We ran optB88-vdW on HfZrCl$_8$ (space group P2) and found that its formation energy is -2.2 eV per atom.